wurtzite GaN [P63mc], Mn on Ga's site next to interstitial H, charge +1, spin 2, about Cs symmetry, nucleus: Ga with 4 N at 1.93 to 1.95 Å, 3.32 Å from the atom with the most spin, mean of 2 alike by PBEsol on HSE06 geometries (remark: the isotropic part lacks core polarization) => isotropic hyperfine parameter a(⁶⁹Ga) 22.2 MHz, dipolar hyperfine coupling T(⁶⁹Ga) (A∥ = A_iso + 2T) 1.42 MHz